Calculated properties

tetragonal MoPdSi2 in P4/mmm | PET-OMat-S (machine-learned potential) | bulk elastic modulus: 170 GPa
tetragonal CaNi2Si2 in I4/mmm | GGA-PBEsol | bulk elastic modulus: 115 GPa